Computed values

* P6/mmm TaB2(10-11) on I-42d CuGaSe2(101): r2SCAN+rVV10 (remark: this method failed a lab check: work of separation) interfacial work of separation 1.08 J/m^2
* orthorhombic Sb2Se3(100) covered by hexagonal Pt2Ge(10-11): r2SCAN+rVV10 (remark: this method failed a lab check: work of separation) interfacial work of separation 1.13 J/m^2
* cubic Mg2Sn(111) covered by orthorhombic Ag2BaSnSe4(010): r2SCAN+rVV10 interfacial work of separation 0.42 J/m^2, shortest interfacial contact distance 2.62 angstrom, interface dipole potential 0.92 eV
* tetragonal WO3(001) covered by cubic Pd(100): r2SCAN+rVV10 (remark: this method failed a lab check: work of separation) interfacial work of separation 0.83 J/m^2